tetragonal Cu3SbTe4 [I-42m] (under biaxial strain of +1% in the (001) plane) was studied in hybrid DFT (HSE06), where its density of states within about 0.2 eV of the Fermi energy equals 0.115 states/eV per atom.
monoclinic CuInCl4 [C2/m] was studied in r²SCAN+D3(BJ), where its formation energy equals -1.09 eV atom⁻¹.
rhombohedral Rb2CaSe2O8 [R-3m] (under biaxial strain of -2.25% in the (0001) plane) was studied in DFT (r2SCAN), where its total energy per atom referenced to zero strain equals 5.685 meV atom⁻¹ and its average in-plane normal stress (+ tensile, − compressive) equals -2.397 GPa.
cubic Ti7AlN2 [Fm-3m] was studied in PBEsol+SOC, where its density of states within about 0.2 eV of the Fermi energy equals 1.019 states/eV per atom.